Within Boltzmann equation in r²SCAN, monoclinic TlCu2Se3 [#9] (remark: without scattering by electrons; metallic, and in good metals electrons carry most of the heat; the lattice part leaves out scattering by electrons, so may be too high) is found to have a highest-to-lowest directional ratio of lattice thermal conductivity κl at 300 K obtained by solving the BTE with r2SCAN force constants of 1.12, a minimum principal component of κph(300 K) from the BTE at the r²SCAN level of 3.94 W/mK, an average lattice thermal conductivity at 300 K from the Boltzmann transport equation with r2SCAN of 4.25 W/mK and a mean phonon thermal conductivity κph at 300 K and 20 nm grain size calculated with the r2SCAN functional of 1.06 W/mK.
tetragonal BeZnGe2As4 [#82] was studied in Boltzmann equation in r²SCAN, where its highest-to-lowest directional ratio of lattice thermal conductivity κl at 300 K obtained by solving the BTE with r2SCAN force constants equals 1.13, its minimum principal component of κph(300 K) from the BTE at the r²SCAN level equals 26.01 W/mK, its r2SCAN average phonon linewidth-to-frequency ratio at 300 K equals 0.4 % and its average lattice thermal conductivity at 300 K from the Boltzmann transport equation with r2SCAN equals 28.27 W/mK.
Within Boltzmann equation in r²SCAN, neodymium orthoferrite perovskite (remark: without scattering by spins) is found to have a highest-to-lowest directional ratio of lattice thermal conductivity κl at 300 K obtained by solving the BTE with r2SCAN force constants of 1.30, a minimum principal component of κph(300 K) from the BTE at the r²SCAN level of 4.43 W/mK and a r2SCAN direction-averaged lattice thermal conductivity κL at 300 K of 5.31 W/mK.
Within Boltzmann equation in r²SCAN, cubic Hf3N4 [I-43d] is found to have a highest-to-lowest directional ratio of lattice thermal conductivity κl at 300 K obtained by solving the BTE with r2SCAN force constants of 1.00, a minimum principal component of κph(300 K) from the BTE at the r²SCAN level of 6.77 W/mK and a r2SCAN average phonon linewidth-to-frequency ratio at 300 K of 1.4 %.